First-principles data

Within r2SCAN+U, MnTi2NbO8 in Cmmm is found to have an enthalpy of formation of -2.9 eV per atom.
Within r²SCAN, Sc6SeS3 in P21/m is found to have an enthalpy of formation of -1.6 eV per atom.
Within r²SCAN, ThIrIn5 in P4/mmm is found to have an enthalpy of formation of -0.4 eV per atom.
Within r²SCAN, Nb3Al3N in Fd-3m is found to have an enthalpy of formation of -0.7 eV per atom.